B3LYP-D4/C-PCM with no outer waters run on [Hf(C7H4O3)(OH)4]²⁻(aq), octahedral, singlet, ligand bound by 1 carboxyl O and 1 phenolic O; ligand, in any protonation state: salicylate finished: Hf–O_phenolic distance = 2.127 Å, Hf–O_carboxyl bond distance = 2.188 Å, length of the shortest Hf–OH bond = 2.064 Å, greatest hafnium–oxygen distance to coordinated OH⁻ = 2.100 Å
B3LYP-D4/C-PCM with no outer waters run on aqueous [Hf(C9H6NO)(OH)5]²⁻, pentagonal bipyramidal, singlet, ligand bound by 1 phenolic O and 1 ring N; ligand, in any protonation state: 8-hydroxyquinolinate finished: Hf–O_phenolic distance = 2.248 Å, Hf–N(ring) bond length = 2.540 Å, length of the shortest Hf–OH bond = 2.115 Å, greatest hafnium–oxygen distance to coordinated OH⁻ = 2.148 Å